Formula, Symmetry, System, Functional, Remark, Result
CrFe2Al(110) surface, "P4/mmm, #123", 5.9 Å thin film, PBEsol+DMFT, -, highest long-lived on-site d-electron moment in the paramagnetic (PM) phase 0.677 μ_B; maximum instantaneous local moment of a d shell 2.215 μ_B; quasiparticle mass renormalisation 1.729
AgSnCl3(0001) surface, "R-3, #148", 12.0 Å thin film, HSE12s, doubtful: it includes the strain energy of another functional's geometry, surface formation energy 0.02 J/m2
WPt2Ge3, "Pmc21, #26", -, PET-OMAD-S (machine-learned potential), -, K0 186 GPa
FeNiGa6, Pmn21, -, HSE06, -, theoretical electronic band gap 0.00 eV
NbS2, -, "As substituting for S in a sheet, 1 in 24", LDA, doubtful, work function Φ 5.57 eV
MgHfPtZn(110) surface, "F-43m, #216", 6.8 Å thin film, LDA, -, work function Φ 3.85 eV
TaNb2VN4, "P3m1, #156", "neutral vacant Nb site (Va_Nb) (site 2 of 2), 32-atom supercell", HSE06, -, mean density of states in a window of roughly ±0.4 eV centred on EF 0.160 states/eV per atom
BaCaAg2Te2F2, "P4mm, #99", -, PBEsol, -, cell volume per atom 22.0 Å^3/atom
Fe4OF7, "Imm2, #44", "substitutional Os impurity at the Fe site (Os_Fe) (site 1 of 3), 1 out of 12", TM, doubtful: it includes the strain energy of another functional's geometry, substitutional energy 4.57 eV
CsNa2H2F, Immm, "neutral Na vacancy, 30-atom cell, from the pure elements", BEEF-vdW, doubtful: it includes the strain energy of another functional's geometry, formation enthalpy 2.76 eV
antifluorite dipotassium polonide(111) surface, -, 19.1 Å thin film, HSE06, -, electron affinity (EA) 1.62 eV
HfTi5N5, "C2/m, #12", "substitutional Nb impurity at the Hf site (Nb_Hf), 1 out of 4", HSE06, doubtful: it includes the strain energy of another functional's geometry, substitutional energy 1.11 eV